clean Mo(110) surface, surface Mo atom (bonded to 10 Mo, and to Cl and Si of the adsorbate; 0.1 Å above the adsorbate-free surface's top heavy atom; one of 5 alike) beside reacted Si2Cl6 (split into 2 × ClSi (on Mo) and 4 × Cl (on Mo)), areal coverage of 0.89 per square nanometer / RPBE ΔSCF on r2SCAN+rVV10 geometries (remark: its lab check passed, but had no case like this; other products may be lower) / Mo 3d5/2 core-level binding energy relative to EF (calibrated against one experimental peak) 227.84 eV / molybdenum 3d5/2 core-electron binding energy shift (ΔCEBE) from the same level in the substrate -0.06 eV